CoGeTi (space group P6<sub>3</sub>mc), (10-10) surface plane, 6.9 Å film
functional: r²SCAN
average nearest-neighbor distance: 2.386 Å
z<sub>max</sub> − z<sub>min</sub> of the slab's atomic positions: 5.752 Å
shortest interatomic distance: 2.334 Å

CaTi2O4-type magnesium aluminate, P<sub>O</sub> defect (next to 2 Al and 2 Mg), 1 in 40
functional: r²SCAN+D3(BJ)
cell spin magnetic moment: 1 μ_B
maximum site-projected spin moment: 0.407 μ_B

BeZn3S2Se2 (space group R3m)
functional: SevenNet-0 (machine-learned potential)
elastic stiffness constant C<sub>44</sub>: 25.63 GPa
Voigt-Reuss-Hill Poisson ratio ν<sub>VRH</sub>: 0.311
longitudinal sound velocity v<sub>l</sub> (polycrystalline): 4.972 km s⁻¹
isotropic aggregate V<sub>S</sub>: 2.605 km s⁻¹
Debye temperature derived from elastic moduli: 317.4 K

Hg<sub>2</sub>Mg<sub>2</sub>SeTe<sub>3</sub> (space group Pm)
functional: r²SCAN
average distance from Te to its 4 nearest neighbors: 2.816 Å
average distance from Se to its 4 nearest neighbors: 2.645 Å

NiTi<sub>2</sub> (space group Fd-3m), Mo<sub>Ti</sub> defect (6-fold site), 1 in 16
functional: r²SCAN+rVV10
mean density of states in a window of roughly ±0.4 eV centred on E<sub>F</sub>: 1.269 states/eV per atom

GdO<sub>4</sub>V<sub>2</sub> (space group I4<sub>1</sub>/amd), Ta<sub>Gd</sub> defect, 1 in 4
functional: PBEsol
remark: not the ground state
mean density of states in a window of roughly ±0.4 eV centred on E<sub>F</sub>: 0.556 states/eV per atom
spin polarization around the Fermi energy: 32.27 %
cell spin magnetic moment: 34.9 μ_B
maximum site-projected spin moment: 6.816 μ_B

InNi<sub>8</sub>Sc<sub>3</sub> (space group R3m), Mg<sub>In</sub> defect, 1 in 4
functional: SevenNet-l3i5 (machine-learned potential)
substitutional energy: -0.08 eV

AgCuO2 (space group P21/c), (010) surface, 9.8 Å film
functional: PBEsol
vacuum work function: 5.77 eV